Within r2SCAN+U+rVV10 shifted to the HSE06 gap, Cl8 Co2 Cs1 K1 (P-1) is found to have a n∞ of 1.79, a high-frequency dielectric constant of 3.20, a real refractive index (589 nm) of 1.91, a long-wavelength birefringence of 0.010, an optical birefringence at 589 nm of 0.036 and an energy at which direct absorption first reaches 1 per micrometre of 2.59 eV.